First-principles data

With PBEsol, we obtain for AsIn2Sc4Te (Cmmm, orthorhombic) a bulk elastic modulus of 67 GPa.